Simulation summary

Mn substituting for Cu at the coincidence interface of Al-terminated θ-CuAl2(001) with N-terminated WC-type TaN(0001), most stable site, one solute atom per 1.08 nm², matched at 3:15 surface cells, rotated by 15°, TaN strained by 0.1% and -3.7% | r²SCAN (remark: an idealized interface, with no sites tried inside the TaN) | shortest Mn-Cu distance from the solute 2.45 Å | shortest Mn-Al distance from the solute 2.56 Å | Hirshfeld magnetic moment of the Mn solute 3.16 μB | Voronoi volume of the Mn solute 14.3 Å³